| Compound | Symmetry | Method | Result | experiment |
|---|---|---|---|---|
| NbMoO4 | I41md, no. 109 | r²SCAN+U | formation energy -2.6 eV/atom | - |
| TiSbCO5 | C2/m | r²SCAN+U+rVV10 | density 4.45 g/cm³; energy above competing phases 79 meV/atom | - |
| Cs2Cm2O5 | Fmmm, no. 69 | r²SCAN | density 6.34 g/cm³; energy above competing phases 126 meV/atom; cohesive energy 4.91 eV/atom | - |
| Ta4Mn5CoAl2 (1 2 0) | Amm2, no. 38 | r²SCAN | surface energy 2.5 J/m2 | - |
| NaSbN2 | Pna21 | r²SCAN | formation energy 0.1 eV/atom | - |
| BeBr2 | Pbcm, no. 57 | rev-vdW-DF2 | formation energy -1.0 eV/atom | BeBr2 (Ibam): formation enthalpy = -356 kJ/mol (298 K) |
| beta-SrBr2 | - | r²SCAN | shear modulus 11 GPa; Young's modulus 30 GPa | - |
| Sr3AuPO2 | P3m1 | r²SCAN | density 5.67 g/cm³; energy above competing phases 84 meV/atom; cohesive energy 4.62 eV/atom; states at Fermi level 0.05 per eV per atom | - |
| Ca2C2Te | C2/m, no. 12 | r²SCAN | shear modulus 20 GPa; Young's modulus 52 GPa | - |
| RbKMnV2O7 | P42/mnm, no. 136 | r²SCAN+U | largest atomic moment 4.03 μB; magnetisation 0.00 T; lead of parallel spins over the best other order -1 meV per magnetic atom | - |
| Mo12Mn12C5 | F-43m, no. 216 | r²SCAN | volume 13 Å³/atom | - |
| KMnAs | P4/nmm, no. 129 | r²SCAN | density 3.78 g/cm³; cohesive energy 3.01 eV/atom | - |